revPBE run on TiHfBa2O6 (P4/mmm, #123), external pressure of 1.5 GPa finished: V/N = 14.2 Å³/atom
PBE+D3(BJ) run on Al4TeSe2S (P3m1) (remark: without LO-TO splitting) finished: highest-frequency Γ mode without LO–TO splitting = 461 cm^-1